Calculated properties

Formula	Case	Method	Remark	Reaction entropy ΔS$_r$ (298 K, 1 bar) [J/(mol K)]	Zero-point energy correction to the reaction enthalpy [kJ/mol]
gas-phase protolysis Ru(CH3)Cp(CO)2 + N2H4 → Ru(NH2NH)Cp(CO)2 + CH4	-	ωB97X-D3(BJ)	-	-21.0	-5.9
reaction of SiBr$_4$ with HI to form SiBr$_3$I and HBr in the gas phase	-	ωB97X-D3(BJ)	-	10.7	1.1
gas-phase protolysis ScCp3 + HCOOH → Sc(HCOO)Cp2 + CpH	-	ωB97X-D3(BJ)	-	25.0	-3.3
the gas-phase addition MoO2Br2 + CH4 → Mo(CH3O)(OH)Br2	-	ωB97X-D3(BJ)	-	-102.7	10.0
gas-phase ligand-exchange reaction TaF$_5$ + Al(CH$_3$)$_2$Cl → TaClF$_4$ + Al(CH$_3$)$_2$F	-	ωB97X-D3(BJ)	-	10.2	-0.2
gas-phase ligand-exchange reaction TaF$_5$ + BCl$_3$ → TaClF$_4$ + BCl$_2$F	-	ωB97X-D3(BJ)	-	16.7	1.7
gas-phase reaction C6H5NH2 + SiF(OSiH3)3 → HF + Si(OSiH3)3(NHC6H5)	second reactant: a molecular model of a fluoride; surface modeled: silica	ωB97X-D3(BJ)	-	-39.1	-7.3
insertion reaction RhCl(CO)$_2$ + SiCl$_2$ → Rh(SiCl$_3$)(CO)$_2$ in the gas phase	-	ωB97X-D3(BJ)	-	-179.8	5.2
gas-phase reaction MoF6 + Si(NH2)(OSiH3)3 → Mo(NHSi(OSiH3)3)F5 + HF	second reactant: a molecular model of an amino group on oxide; surface modeled: silicon oxynitride	ωB97X-D3(BJ)	-	-34.9	-4.7
gas-phase ligand exchange via proton transfer TaCl$_5$ + HN(CH$_3$)$_2$ → Ta(N(CH$_3$)$_2$)Cl$_4$ + HCl	-	ωB97X-D3(BJ)	-	-7.1	-12.5
gas-phase ligand-exchange reaction WOCl$_4$ + Al(CH$_3$)$_3$ → WO(CH$_3$)Cl$_3$ + Al(CH$_3$)$_2$Cl	-	ωB97X-D3(BJ)	-	13.5	4.8
gas-phase reaction RuO4 + Si(OH)(CH3)(OSiH3)2 → RuO3(OSi(CH3)(OSiH3)2)(OH)	second reactant: a molecular model of a silanol beside a methyl; surface modeled: a low-k organosilicate	ωB97X-D3(BJ)	a species has a lower, rearranged form	-181.5	8.3